At the RPBE level, a (11-20) surface slab of tantalum nitride (about 7 Å thick, with vanadium in place of the outermost tantalum) shows a magnetization M of 0.3 μ_B/atom.

At the r2SCAN level, Zr_Li in Ga3Li (Pm-3m, #221) (1 out of 8) shows a unit cell dimension a of 4.010 Å, an average distance from the dopant site to its 12 nearest neighbors of 2.903 Å and a relative change in volume per atom of 0.537 %.

At the PBEsol level, an ultrathin sheet of Sb3GaS4Te2 (remark: doubtful) shows an IP of 5.0 eV.

According to PBE, SnSi5GeC5 (Cm, #8) has an atomic volume of 13 Å³/atom.